When V_O with added Cl near the a-HfO₂/a-In₂O₃ interface (d_int = 2.0 Å (in a-HfO₂, from interface #1)) is calculated with r2SCAN meta-GGA (remark: one site in one model; a metastable level in HSE06; the same calculation in HSE06 missed its lab check), the Et − Ev (+2/+1), a-In₂O₃ is 0.24 eV.